Relaxed structures from a DFT study of interstitial Hf at the 30° Shockley partial in Si (Fd-3m)

They can include metastable forms and reference structures, such as a clean host or a free molecule. Learned potentials proposed many of the starting structures, and made any amorphous part.

The defect in the perfect supercell (HfSi576, charge +2), relaxed in r2SCAN:
577
Lattice="20.0042 -18.8602 0 20.0042 18.8602 0 0 0 15.3993" pbc="T T T"
Si 20.003 -16.5 0
Si 22.226 -15.717 0
Si 15.558 -13.356 0
Si 22.221 -13.36 0
Si 17.781 -12.572 0
Si 24.444 -12.577 0.002
Si 11.115 -10.215 -0.001
Si 17.779 -10.215 -0.001
Si 24.432 -10.219 0.001
Si 13.336 -9.43 -0.001
Si 20 -9.429 0
Si 26.651 -9.42 0.023
Si 13.336 -7.073 -0.001
Si 19.999 -7.072 -0.001
Si 26.644 -7.065 0.007
Si 8.893 -6.288 0
Si 15.557 -6.288 -0.001
Si 22.22 -6.284 0
Si 28.857 -6.262 0.041
Si 8.892 -3.931 0
Si 15.558 -3.931 -0.001
Si 22.222 -3.927 0
Si 28.877 -3.909 0.007
Si 35.573 -3.914 0.011
Si 4.449 -3.145 0
Si 11.114 -3.147 0
Si 17.78 -3.144 -0.001
Si 24.443 -3.138 0.001
Si 31.099 -3.122 0.029
Si 4.444 -0.789 0
Si 11.113 -0.791 0
Si 17.782 -0.787 -0.001
Si 24.447 -0.781 0
Si 31.116 -0.764 0.004
Si 37.789 -0.779 0.001
Si 0.004 0.003 0
Si 6.667 -0.008 0
Si 13.336 -0.008 -0.001
Si 20.004 -0.001 0
Si 26.668 0.006 0
Si 33.343 0.008 0.003
Si 6.66 2.348 0.001
Si 13.337 2.348 0.001
Si 20.007 2.356 0
Si 26.672 2.362 -0.001
Si 33.341 2.365 0
Si 8.884 3.123 0.002
Si 22.229 3.144 0
Si 28.894 3.147 0
Si 35.565 3.147 0
Si 8.874 5.478 0.007
Si 22.232 5.501 0
Si 28.896 5.504 -0.001
Si 11.106 6.225 0.006
Si 17.791 6.28 -0.001
Si 24.453 6.288 0
Si 31.118 6.288 0
Si 17.801 8.634 -0.001
Si 24.455 8.645 0
Si 26.677 9.431 0
Si 13.372 11.804 0.004
Si 20.014 11.79 0.001
Si 26.675 11.787 0
Si 22.235 12.576 0
Si 22.231 14.932 0
Si 17.794 15.723 0.001
Si 11.088 8.556 0.12
Si 13.341 9.323 0.176
Si 18.893 -15.715 1.925
Si 18.89 -13.358 1.925
Si 25.553 -13.364 1.927
Si 14.448 -12.571 1.925
Si 21.112 -12.573 1.925
Si 14.446 -10.215 1.924
Si 21.108 -10.216 1.925
Si 27.76 -10.224 1.939
Si 10.005 -9.43 1.924
Si 16.668 -9.43 1.924
Si 23.329 -9.427 1.929
Si 10.003 -7.073 1.924
Si 16.668 -7.073 1.924
Si 23.325 -7.071 1.928
Si 29.998 -7.067 1.934
Si 12.225 -6.288 1.924
Si 18.889 -6.286 1.925
Si 25.543 -6.279 1.934
Si 32.223 -6.285 1.924
Si 5.559 -3.93 1.925
Si 12.225 -3.931 1.924
Si 18.89 -3.929 1.924
Si 25.552 -3.922 1.927
Si 32.236 -3.922 1.93
Si 7.781 -3.146 1.925
Si 14.447 -3.147 1.924
Si 21.112 -3.142 1.925
Si 27.771 -3.127 1.935
Si 34.456 -3.134 1.931
Si 1.113 -0.783 1.926
Si 7.779 -0.79 1.925
Si 14.448 -0.79 1.925
Si 21.115 -0.785 1.924
Si 27.778 -0.772 1.928
Si 34.455 -0.776 1.927
Si 3.336 0 1.925
Si 10.002 -0.009 1.925
Si 16.67 -0.003 1.923
Si 23.336 0.003 1.925
Si 30.001 0.01 1.932
Si 36.678 0.005 1.926
Si 10 2.347 1.928
Si 3.331 2.356 1.925
Si 16.673 2.355 1.923
Si 23.34 2.359 1.924
Si 30.006 2.366 1.926
Si 36.675 2.362 1.925
Si 5.554 3.139 1.926
Si 12.227 3.121 1.931
Si 18.895 3.14 1.924
Si 25.561 3.146 1.925
Si 32.229 3.148 1.926
Si 12.223 5.476 1.938
Si 18.901 5.497 1.926
Si 25.564 5.503 1.924
Si 32.23 5.505 1.925
Si 14.45 6.247 1.928
Si 7.772 6.279 1.931
Si 21.122 6.287 1.924
Si 27.786 6.288 1.925
Si 21.124 8.643 1.925
Si 27.788 8.645 1.924
Si 16.726 9.444 1.931
Si 23.345 9.432 1.924
Si 16.683 11.798 1.936
Si 23.343 11.789 1.925
Si 18.906 12.581 1.924
Si 25.566 12.574 1.925
Si 18.901 14.937 1.927
Si 21.123 15.721 1.925
Si 29.972 -9.418 1.967
Si 14.534 8.601 2.037
Si 20.003 -16.501 3.85
Si 22.225 -15.717 3.85
Si 15.558 -13.357 3.85
Si 22.222 -13.36 3.85
Si 17.78 -12.572 3.85
Si 11.114 -10.215 3.849
Si 17.777 -10.216 3.849
Si 13.336 -9.43 3.849
Si 19.998 -9.429 3.849
Si 13.335 -7.073 3.849
Si 8.893 -6.288 3.85
Si 15.557 -6.288 3.849
Si 8.892 -3.931 3.85
Si 15.558 -3.932 3.849
Si 22.222 -3.927 3.85
Si 4.45 -3.143 3.85
Si 11.114 -3.148 3.85
Si 17.779 -3.145 3.849
Si 4.446 -0.787 3.85
Si 17.782 -0.787 3.848
Si 31.119 -0.781 3.849
Si 0.003 0.002 3.85
Si 6.668 -0.004 3.85
Si 20.003 -0.001 3.849
Si 20.007 2.356 3.849
Si 33.341 2.363 3.85
Si 22.228 3.144 3.849
Si 35.563 3.146 3.85
Si 22.232 5.501 3.849
Si 17.789 6.283 3.85
Si 24.453 6.289 3.849
Si 31.119 6.289 3.85
Si 24.457 8.645 3.848
Si 26.678 9.431 3.848
Si 26.675 11.788 3.85
Si 22.234 12.577 3.85
Si 24.443 -12.575 3.851
Si 24.436 -10.218 3.853
Si 26.654 -9.428 3.859
Si 19.997 -7.072 3.85
Si 26.664 -7.071 3.851
Si 22.218 -6.284 3.852
Si 28.885 -6.279 3.856
Si 28.89 -3.922 3.85
Si 35.569 -3.921 3.853
Si 24.443 -3.138 3.852
Si 31.113 -3.14 3.852
Si 11.114 -0.792 3.85
Si 24.447 -0.781 3.85
Si 37.789 -0.781 3.85
Si 13.337 -0.011 3.852
Si 26.667 0.009 3.853
Si 33.34 0.005 3.851
Si 13.339 2.344 3.855
Si 6.665 2.353 3.85
Si 26.671 2.364 3.851
Si 8.888 3.136 3.851
Si 15.561 3.13 3.851
Si 28.894 3.147 3.851
Si 8.885 5.492 3.853
Si 15.57 5.487 3.86
Si 28.896 5.504 3.85
Si 11.107 6.278 3.852
Si 11.105 8.635 3.861
Si 17.809 8.64 3.863
Si 13.319 9.442 3.873
Si 20.025 9.434 3.854
Si 13.344 11.797 3.853
Si 20.012 11.79 3.851
Si 15.564 12.583 3.854
Si 22.232 14.933 3.85
Si 17.788 15.723 3.85
Si 18.893 -15.715 5.774
Si 18.89 -13.358 5.774
Si 25.555 -13.363 5.774
Si 14.447 -12.572 5.774
Si 21.112 -12.573 5.774
Si 14.447 -10.215 5.774
Si 21.106 -10.216 5.774
Si 27.775 -10.221 5.774
Si 10.004 -9.43 5.774
Si 16.668 -9.43 5.774
Si 23.325 -9.428 5.774
Si 29.995 -9.428 5.774
Si 10.003 -7.073 5.774
Si 16.666 -7.073 5.774
Si 23.331 -7.071 5.774
Si 30.002 -7.071 5.774
Si 12.225 -6.289 5.774
Si 18.887 -6.285 5.774
Si 25.553 -6.282 5.774
Si 32.221 -6.279 5.774
Si 5.56 -3.929 5.774
Si 12.225 -3.932 5.774
Si 18.89 -3.928 5.774
Si 25.556 -3.925 5.774
Si 32.23 -3.922 5.774
Si 14.448 -3.15 5.774
Si 7.782 -3.145 5.774
Si 21.111 -3.141 5.774
Si 27.777 -3.137 5.774
Si 34.453 -3.136 5.774
Si 1.113 -0.784 5.774
Si 7.779 -0.789 5.774
Si 14.45 -0.795 5.774
Si 21.114 -0.785 5.774
Si 27.782 -0.78 5.774
Si 34.454 -0.779 5.774
Si 3.336 0 5.774
Si 10.002 -0.006 5.774
Si 16.671 -0.007 5.774
Si 23.335 0.003 5.774
Si 30.005 0.002 5.774
Si 36.676 0.004 5.774
Si 16.677 2.35 5.774
Si 3.332 2.357 5.774
Si 10.001 2.351 5.774
Si 23.339 2.36 5.774
Si 30.007 2.36 5.774
Si 36.674 2.361 5.774
Si 5.554 3.14 5.774
Si 12.223 3.134 5.774
Si 18.897 3.14 5.774
Si 25.559 3.149 5.774
Si 32.229 3.147 5.774
Si 12.223 5.492 5.774
Si 18.902 5.497 5.774
Si 25.563 5.505 5.774
Si 32.229 5.504 5.774
Si 7.772 6.283 5.774
Si 14.444 6.28 5.774
Si 21.123 6.287 5.774
Si 27.785 6.289 5.774
Si 14.46 8.638 5.774
Si 21.135 8.643 5.774
Si 27.786 8.646 5.774
Si 16.679 9.436 5.774
Si 23.353 9.433 5.774
Si 16.68 11.792 5.774
Si 23.343 11.789 5.774
Si 18.901 12.579 5.774
Si 25.566 12.574 5.774
Si 18.899 14.935 5.774
Si 21.121 15.72 5.774
Si 20.003 -16.501 7.699
Si 22.225 -15.717 7.699
Si 15.558 -13.357 7.699
Si 22.222 -13.361 7.699
Si 17.78 -12.572 7.699
Si 24.444 -12.575 7.697
Si 11.114 -10.215 7.699
Si 17.777 -10.216 7.7
Si 24.436 -10.218 7.696
Si 13.336 -9.43 7.699
Si 19.998 -9.429 7.699
Si 26.655 -9.428 7.69
Si 13.335 -7.073 7.7
Si 19.997 -7.072 7.698
Si 26.664 -7.071 7.698
Si 8.893 -6.288 7.699
Si 15.557 -6.288 7.7
Si 22.218 -6.284 7.696
Si 28.885 -6.278 7.692
Si 8.892 -3.931 7.699
Si 15.558 -3.932 7.7
Si 22.222 -3.927 7.698
Si 28.89 -3.921 7.697
Si 35.569 -3.921 7.696
Si 4.449 -3.143 7.699
Si 11.114 -3.148 7.699
Si 17.779 -3.144 7.7
Si 24.443 -3.138 7.696
Si 31.113 -3.14 7.696
Si 4.446 -0.787 7.699
Si 11.114 -0.792 7.698
Si 17.782 -0.787 7.7
Si 24.447 -0.781 7.698
Si 31.119 -0.781 7.699
Si 37.789 -0.781 7.698
Si 0.003 0.002 7.699
Si 6.668 -0.004 7.699
Si 13.337 -0.011 7.697
Si 20.004 -0.001 7.699
Si 26.667 0.009 7.696
Si 33.34 0.005 7.698
Si 13.339 2.345 7.694
Si 6.665 2.353 7.698
Si 20.007 2.356 7.7
Si 26.671 2.364 7.698
Si 33.341 2.363 7.699
Si 8.888 3.136 7.698
Si 15.561 3.13 7.697
Si 22.229 3.144 7.7
Si 28.894 3.147 7.697
Si 35.563 3.146 7.699
Si 8.885 5.492 7.695
Si 15.571 5.487 7.689
Si 22.232 5.501 7.699
Si 28.896 5.504 7.699
Si 11.106 6.278 7.696
Si 17.789 6.283 7.699
Si 24.453 6.289 7.7
Si 31.119 6.289 7.699
Si 11.105 8.635 7.688
Si 17.809 8.64 7.685
Si 24.457 8.645 7.701
Si 13.32 9.442 7.675
Si 20.025 9.434 7.695
Si 26.678 9.431 7.7
Si 13.344 11.797 7.696
Si 20.012 11.79 7.697
Si 26.675 11.788 7.699
Si 15.564 12.583 7.695
Si 22.234 12.577 7.699
Si 22.231 14.933 7.698
Si 17.788 15.723 7.698
Si 14.534 8.6 9.51
Si 18.893 -15.715 9.624
Si 18.89 -13.358 9.624
Si 25.553 -13.364 9.621
Si 14.448 -12.571 9.624
Si 21.113 -12.573 9.623
Si 14.446 -10.215 9.624
Si 21.108 -10.216 9.624
Si 27.761 -10.224 9.61
Si 10.005 -9.43 9.624
Si 16.668 -9.43 9.624
Si 23.329 -9.427 9.62
Si 29.973 -9.418 9.582
Si 10.003 -7.073 9.624
Si 16.668 -7.073 9.624
Si 23.325 -7.07 9.621
Si 29.998 -7.066 9.614
Si 12.225 -6.288 9.624
Si 18.889 -6.286 9.624
Si 25.543 -6.278 9.614
Si 32.224 -6.285 9.625
Si 5.559 -3.93 9.624
Si 12.225 -3.931 9.624
Si 18.891 -3.929 9.624
Si 25.552 -3.922 9.621
Si 32.236 -3.922 9.618
Si 7.781 -3.146 9.624
Si 14.447 -3.147 9.624
Si 21.112 -3.142 9.623
Si 27.771 -3.126 9.614
Si 34.456 -3.134 9.618
Si 1.113 -0.783 9.623
Si 7.779 -0.79 9.623
Si 14.448 -0.79 9.624
Si 21.115 -0.785 9.624
Si 27.778 -0.772 9.62
Si 34.455 -0.776 9.621
Si 3.336 0 9.624
Si 10.002 -0.008 9.623
Si 16.67 -0.003 9.625
Si 23.336 0.003 9.623
Si 30.001 0.01 9.617
Si 36.678 0.005 9.623
Si 10 2.348 9.62
Si 3.331 2.356 9.623
Si 16.673 2.355 9.625
Si 23.34 2.359 9.624
Si 30.006 2.367 9.623
Si 36.675 2.362 9.624
Si 5.554 3.139 9.623
Si 12.226 3.122 9.618
Si 18.895 3.14 9.624
Si 25.561 3.146 9.624
Si 32.229 3.148 9.623
Si 12.222 5.477 9.612
Si 18.901 5.497 9.623
Si 25.564 5.503 9.624
Si 32.23 5.505 9.624
Si 14.45 6.246 9.621
Si 7.772 6.279 9.618
Si 21.122 6.287 9.624
Si 27.786 6.288 9.624
Si 21.124 8.643 9.623
Si 27.788 8.645 9.624
Si 16.726 9.444 9.617
Si 23.346 9.432 9.625
Si 16.683 11.798 9.612
Si 23.344 11.789 9.623
Si 18.906 12.581 9.624
Si 25.566 12.574 9.624
Si 18.901 14.937 9.621
Si 21.123 15.721 9.623
Si 11.09 8.56 11.431
Si 13.345 9.322 11.373
Si 20.003 -16.501 11.549
Si 22.226 -15.717 11.548
Si 15.558 -13.356 11.549
Si 22.221 -13.36 11.548
Si 17.781 -12.572 11.549
Si 24.444 -12.576 11.546
Si 11.115 -10.215 11.549
Si 17.779 -10.215 11.549
Si 24.432 -10.219 11.547
Si 13.336 -9.43 11.549
Si 20 -9.429 11.549
Si 26.651 -9.419 11.525
Si 13.336 -7.073 11.549
Si 19.999 -7.072 11.549
Si 26.645 -7.064 11.541
Si 8.893 -6.288 11.549
Si 15.558 -6.288 11.549
Si 22.22 -6.283 11.548
Si 28.857 -6.261 11.506
Si 8.892 -3.931 11.549
Si 15.558 -3.931 11.549
Si 22.222 -3.927 11.549
Si 28.877 -3.908 11.541
Si 35.572 -3.915 11.538
Si 4.449 -3.145 11.549
Si 11.114 -3.147 11.549
Si 17.78 -3.144 11.549
Si 24.443 -3.138 11.547
Si 31.099 -3.122 11.52
Si 4.444 -0.788 11.549
Si 11.113 -0.79 11.549
Si 17.782 -0.787 11.549
Si 24.447 -0.781 11.549
Si 31.116 -0.763 11.544
Si 37.789 -0.78 11.548
Si 0.004 0.002 11.548
Si 6.667 -0.008 11.549
Si 13.336 -0.008 11.549
Si 20.004 -0.001 11.549
Si 26.668 0.006 11.548
Si 33.343 0.008 11.546
Si 6.66 2.348 11.547
Si 13.337 2.349 11.547
Si 20.007 2.356 11.549
Si 26.672 2.363 11.549
Si 33.341 2.366 11.548
Si 8.884 3.124 11.546
Si 22.228 3.144 11.549
Si 28.894 3.147 11.549
Si 35.565 3.147 11.548
Si 8.874 5.478 11.541
Si 22.232 5.5 11.549
Si 28.896 5.504 11.549
Si 11.106 6.227 11.544
Si 17.791 6.28 11.55
Si 24.453 6.288 11.549
Si 31.118 6.288 11.549
Si 17.801 8.634 11.548
Si 24.455 8.645 11.549
Si 26.677 9.431 11.549
Si 13.37 11.802 11.546
Si 20.014 11.79 11.548
Si 26.675 11.788 11.549
Si 22.236 12.576 11.549
Si 22.231 14.932 11.549
Si 17.794 15.722 11.548
Si 15.558 3.136 11.551
Si 15.571 5.495 11.552
Si 20.019 9.434 11.55
Si 15.587 12.583 11.552
Si 18.897 -15.711 13.474
Si 18.892 -13.355 13.474
Si 25.547 -13.367 13.474
Si 14.448 -12.572 13.474
Si 21.114 -12.572 13.474
Si 14.447 -10.215 13.474
Si 21.109 -10.215 13.474
Si 27.692 -10.248 13.473
Si 29.891 -9.469 13.477
Si 10.004 -9.43 13.474
Si 16.669 -9.43 13.474
Si 23.33 -9.426 13.474
Si 10.003 -7.073 13.474
Si 16.668 -7.073 13.474
Si 23.328 -7.07 13.474
Si 29.908 -6.954 13.473
Si 12.225 -6.288 13.474
Si 18.889 -6.286 13.474
Si 25.548 -6.278 13.474
Si 32.13 -6.099 13.475
Si 5.559 -3.93 13.474
Si 12.225 -3.931 13.474
Si 18.89 -3.929 13.474
Si 25.551 -3.922 13.474
Si 32.244 -3.776 13.474
Si 7.782 -3.146 13.474
Si 14.447 -3.147 13.474
Si 21.112 -3.142 13.474
Si 27.772 -3.135 13.474
Si 34.5 -3.112 13.474
Si 1.113 -0.783 13.474
Si 7.779 -0.79 13.474
Si 14.448 -0.791 13.474
Si 21.115 -0.785 13.474
Si 27.779 -0.778 13.474
Si 34.464 -0.756 13.474
Si 3.336 -0.001 13.474
Si 10.002 -0.007 13.474
Si 16.67 -0.004 13.474
Si 23.336 0.003 13.474
Si 30.001 0.007 13.474
Si 36.688 0.014 13.474
Si 9.999 2.35 13.474
Si 3.33 2.356 13.474
Si 16.674 2.353 13.474
Si 23.339 2.359 13.474
Si 30.006 2.364 13.474
Si 36.679 2.369 13.474
Si 5.554 3.135 13.474
Si 12.225 3.127 13.474
Si 18.896 3.139 13.474
Si 25.561 3.147 13.474
Si 32.229 3.147 13.474
Si 12.225 5.483 13.474
Si 18.903 5.496 13.474
Si 25.563 5.503 13.474
Si 32.229 5.504 13.474
Si 7.775 6.254 13.474
Si 14.444 6.284 13.474
Si 21.123 6.287 13.474
Si 27.785 6.289 13.474
Si 21.127 8.643 13.474
Si 27.786 8.645 13.474
Si 14.485 8.652 13.473
Si 16.698 9.443 13.473
Si 23.347 9.432 13.474
Hf 12.216 10.216 13.474
Si 16.691 11.795 13.473
Si 23.344 11.788 13.474
Si 18.912 12.581 13.474
Si 25.566 12.574 13.474
Si 18.901 14.937 13.474
Si 21.123 15.721 13.474
Si 15.558 3.136 15.397
Si 15.571 5.495 15.396
Si 20.018 9.434 15.397
Si 15.589 12.584 15.395
